Calculated properties

Task: estimate the r2SCAN on HSE06 geometries result for Au on Si's site in α-quartz SiO2 [P3221] (charge -2, spin 1/2, about C1 symmetry, nucleus: O with 2 Si at 1.59 to 1.64 Å, 4.73 Å from the atom with the most spin) (remark: in a test radical the isotropic part was over 25% off the all-electron value).
Answer: ¹⁷O A_iso -8.93 MHz and anisotropic ¹⁷O hyperfine coupling constant b (A∥ = a + 2b) -1.20 MHz